[DFT (r2SCAN)] ordered Sc0.25Ga0.25Al0.5N (#6), +1.5% biaxial strain in the (010) plane: strain energy E_s = 5.786 meV per atom, mean in-plane normal stress in the tension-positive convention = 5.310 GPa
[MACE-MPA-0+D3(BJ) (machine-learned potential)] H4SnN2F2 (#12), +2.25% shear strain between [001] and [010]: strain energy E_s = -0.053 meV per atom, σ_shear = -0.062 GPa
[CHGNet 0.3.0+D3(BJ) (machine-learned potential)] ordered Hf0.5Zr0.5Se2, freestanding sheet, +1.5% uniaxial strain along a shortest lattice vector: strain energy E_s = 0.670 meV per atom, uniaxial stress (tension positive) = 0.346 N/m
[SevenNet-0 (machine-learned potential)] Ba4ScSbTa2O12 (P4/mmm), -1% uniaxial strain along [110]: strain energy E_s = 1.003 meV per atom, applied uniaxial stress (σ > 0 for tension) = -2.178 GPa
[PBE0] ordered In0.5Ga0.5Sb0.75P0.25 (#160), +4.5% uniaxial strain along [11-20] (remark: doubtful: it includes the strain energy of another functional's geometry): strain energy E_s = 16.42 meV per atom
[Stillinger-Weber (force field)] ordered Hg0.5Zn0.5S (#186), +2.4% uniaxial strain along [11-20], other dimensions held: strain energy E_s = 5.074 meV per atom, applied uniaxial stress (σ > 0 for tension) = 3.017 GPa
[CHGNet 0.3.0 (machine-learned potential)] ZrHf2S2Se4, freestanding sheet, +1.5% uniaxial strain in its plane, at right angles to a shortest lattice vector: strain energy E_s = 0.743 meV per atom, uniaxial stress (tension positive) = 0.374 N/m
[EAM (force field)] PdAg (#156), +2.4% biaxial strain in the (11-20) plane, other dimensions held: strain energy E_s = 14.59 meV per atom, mean in-plane normal stress in the tension-positive convention = 5.772 GPa